Calculations on CaBSi (P-6m2) with HSE06 hybrid DFT yield a N(E) within ~0.4 eV of E_F of 0.257 states/eV per atom.
With r2SCAN meta-GGA, we obtain for La4NP2Bi (Cmcm) a N(E) within ~0.4 eV of E_F of 0.219 states/eV per atom.